Computed values

Slack's formula on r²SCAN's elastic constants gives Cu8MnAl7O16 (space group C2/m) a lattice thermal conductivity estimated with the Slack equation at 300 K of 4.1 W m-1 K-1.